With DFT-LDA, we obtain for GeNb3C3Sn (space group Amm2) a formation enthalpy of 0.41 eV atom⁻¹.

Calculations on La3SbBiAs (space group C2/c) with PET-OMat-S (machine-learned potential) yield a Voigt–Reuss–Hill shear modulus of 28.21 GPa, a Young's modulus (Voigt–Reuss–Hill average) of 71.77 GPa, a maximum zone-centre vibrational frequency of the computational cell of 142.3 cm⁻¹, an energy of mixing ΔE_mix (reference states: La3SbAs2 and La3SbBi2, both in space group Immm) of 14.89 meV per atom, a VRH Poisson's ratio of 0.272 and a vL (polycrystal) of 3.661 km/s.

Calculations on GaB2N2P (space group I-4m2) with PBEsol on HSE06 bands + SOC yield an isotropic average of the electron mobility at T = 300 K of 196.7 cm²/(V s), a basal-plane electron mobility at 300 K of 286.8 cm²/(V s), an electron mobility μe in the c direction at 300 K of 16.34 cm²/(V s), a mean μe in the strained plane at 300 K of 151.6 cm²/(V s), a μn (300 K, normal to strain plane) of 286.8 cm²/(V s) and a hole mobility μh at 300 K (averaged over directions) of 196.2 cm²/(V s).

Calculations on zinc-blende GaAs (space group F-43m) (+4.5% uniaxial strain along [001], other dimensions held) with GFN1-xTB (tight binding) yield a strain energy Es of 12.35 meV per atom and a σ_uniaxial (tensile > 0) of 3.556 GPa.

Calculations on CsCo2P2 (space group I4/mmm) (uniaxially strained by +1.6% along [001], zero transverse strain) with HSE06 hybrid DFT yield an electronic density of states near the Fermi level (within about 0.2 eV) of 0.191 states/eV per atom, a strain energy Es of 1.305 meV per atom and a σ_uniaxial (tensile > 0) of 1.334 GPa.

With PET-OMAD-S (machine-learned potential), we obtain for TaSi5C6 (space group P3m1) (remark: doubtful: the cell is unstable against strain in DFT) a K0 of 209 GPa.

Calculations on Zr3TiAu4Al4 (space group C2/m) with PBEsol+SOC yield a calculated E_gap of 0.00 eV.

Calculations on ScIr2In (space group Fm-3m) with r2SCAN+rVV10 yield a formation enthalpy of -0.76 eV atom⁻¹.

With BEEF-vdW, we obtain for AgScS2 (space group P-4m2) a CBM effective mass of 1.62 m0.

Calculations on Mg3ZnO4 (space group R-3m) (-1% strain applied along the [0001] axis) with rigid-ion Morse (force field) yield a strain energy Es of 0.799 meV per atom and a σ_uniaxial (tensile > 0) of -2.704 GPa.

With MACE-MPA-0 (machine-learned potential), we obtain for CdZnSi2SbP3 (space group P1) (at 2 GPa) a mean atomic volume of 22.1 Å3/atom.

With r2SCAN+D3(BJ)-ATM+SOC, we obtain for Ba2SrIn2As3P (space group Cm) (remark: doubtful: it includes the strain energy of another functional's geometry) a formation enthalpy of -1.05 eV atom⁻¹.

Calculations on Sc3AsS2 (space group Immm) with HSEsol yield a calculated E_gap of 0.00 eV.

With PET-MAD-S 1.6 (machine-learned potential), we obtain for Ti3W3Al2C4 (space group P3m1) a K0 of 194 GPa.

Calculations on Ta3Mo3Ge2Si (space group P-62m) with DFT (PBEsol) yield a formation enthalpy of -0.46 eV atom⁻¹.

With PBEsol+D3, we obtain for Ba2CdTe2F2 (space group P-4m2) a mean atomic volume of 27.2 Å3/atom.

With CHGNet 0.3.0 (machine-learned potential), we obtain for Mn2CoGe (space group F-43m) (-0.75% uniaxial strain along [001]) a mean atomic volume of 11.8 Å3/atom.

With HSE06 hybrid DFT, we obtain for ditungsten nitride (space group P6_3/mmc) (under biaxial strain of +3% in the (10-10) plane) a calculated E_gap of 0.00 eV.

Calculations on RuZn2 (space group P4/mmm) with DFT-LDA (remark: doubtful) yield an electronic density of states near the Fermi level (within about 0.2 eV) of 0.645 states/eV per atom and a mean magnitude of the group velocity on the Fermi surface of 3.646 10⁵ m/s.

With SevenNet-0 (machine-learned potential), we obtain for V6Pd2CuAu (space group Amm2) a K0 of 208 GPa.

With PET-MAD-S 1.6 (machine-learned potential), we obtain for Au4SnSb (space group P4mm) a mean atomic volume of 20.8 Å3/atom.

With r2SCAN+rVV10, we obtain for HfTiO (space group P3m1) an electronic density of states near the Fermi level (within about 0.2 eV) of 0.272 states/eV per atom and a mean magnitude of the group velocity on the Fermi surface of 5.324 10⁵ m/s.

Calculations on Hg3Zn2S5 (space group R3m) with DFT (PBEsol) (remark: doubtful) yield an average lattice thermal conductivity at 300 K of 1.130 W/(m K), a c-axis component of the lattice thermal conductivity tensor at 300 K of 0.655 W/(m K) and an isotropic average of the lattice thermal conductivity tensor at 300 K in the absence of isotopic disorder of 1.145 W/(m K).

With DFT (PBEsol), we obtain for Li2MgGeSe2S2 (space group C2) a K0 of 37 GPa.